Crystal, Space group, Case, Theory, Result
ordered Hg0.25Cd0.75Se0.5Te0.5, "Cmm2, orthorhombic", -, TPSSh, theoretical Eg (direct) 0.828 eV
yttrium scandium indium nitride YSc2In2N5, "Cm, monoclinic", +1.5% (001) biaxial strain, PBEsol, ε(0) 60.1